Calculated properties

[PBEsol] cubic Cs2AgSbBr6, S replacing Br (S_Br), 1/18 substitution: lattice constant a = 10.99 Å, mean distance from the doped site to its 2 nearest neighbours = 2.431 Å, change in volume per atom = -2.320 %